Simulation summary

We ran r2SCAN+rVV10 on hexagonal AcCl$_{2}$F [P6$_{3}$/mmc, No. 194] and found that its volume is 25.0 Å³ per atom. We ran DFT (r2SCAN) on Rb4LiTlO4 [I222] and found that its volume is 20.1 Å³ per atom.